DFT results

Q: What does r²SCAN give for tetragonal VPt4Ni3 (I4/mmm) (remark: doubtful)?
A: The length of lattice vector a is 3.830 Å and the unit cell dimension c is 14.51 Å.

Task: estimate the r²SCAN result for cubic Rb2LaOsO6 (Fm-3m).
Answer: length of lattice vector a 8.568 Å, theoretical density 6.295 g/cm^3, nearest-neighbor distance averaged over all atoms 2.166 Å and min. internuclear distance 1.882 Å

Q: What does GGA-PBEsol give for orthorhombic Mn2Fe2Pd3 (Imm2) (remark: doubtful)?
A: The length of lattice vector a is 2.640 Å, the cell parameter along the b axis is 3.549 Å, the unit cell dimension c is 18.94 Å, the theoretical density is 10.12 g/cm^3, the nearest-neighbor distance averaged over all atoms is 2.493 Å and the average distance from Pd to its 11 nearest neighbors is 2.665 Å.

Task: estimate the r²SCAN result for a Si substitutional on Sn (site 5 of 5) in monoclinic ordered Sn0.3125Ge0.6875 (Pm) (1 in 10).
Answer: length of lattice vector a 7.270 Å, cell parameter along the b axis 4.189 Å, unit cell dimension c 13.72 Å, average distance from the dopant site to its 4 nearest neighbors 2.539 Å and lattice volume change on a per-atom basis -1.858 %

Task: estimate the r²SCAN result for an As substitutional on N (site 2 of 2) in triclinic MgSc3N (P1) (1 in 6).
Answer: length of lattice vector a 3.286 Å, cell parameter along the b axis 5.727 Å, unit cell dimension c 10.78 Å, average distance from the dopant site to its 6 nearest neighbors 2.506 Å and lattice volume change on a per-atom basis 5.009 %

Task: estimate the r²SCAN result for a Sc substitutional on Ca in infinite-layer CaCuO2 (1 in 8).
Answer: length of lattice vector a 3.838 Å, unit cell dimension c 3.120 Å, average distance from the dopant site to its 8 nearest neighbors 2.319 Å and lattice volume change on a per-atom basis -1.186 %

Q: What does HSE give for Ni substituting for Al (6-fold site) in CaAl2SiO6 (Cc) (1 in 8)?
A: The length of lattice vector a is 9.684 Å, the cell parameter along the b axis is 8.654 Å, the unit cell dimension c is 5.290 Å, the average distance from the dopant site to its 6 nearest neighbors is 2.016 Å and the lattice volume change on a per-atom basis is 0.903 %.

Task: estimate the r²SCAN result for a Li substitutional on Ga in hexagonal Mo2Ga2C (P63/mmc) (1 in 16).
Answer: length of lattice vector a 3.040 Å, unit cell dimension c 18.10 Å, average distance from the dopant site to its 10 nearest neighbors 2.937 Å and lattice volume change on a per-atom basis 0.493 %